Calculations on the reaction Rh(CH3)Cl2* + H* → RhCl2* + CH4* on Al/Rh-terminated RhAl(110) with rev-vdW-DF2 (remark: this method missed its lab check) yield an activation barrier from the separately adsorbed reactants of 0.73 eV.